YbF₂ (ytterbium difluoride) (Fm3̄m, no. 225) by DFT (PBE) => cell volume per atom 15.0 A^3/atom
Zr₂SBr₂ (R3̄m, no. 166) by r2SCAN+D3 => magnetization M 0.00 μB per atom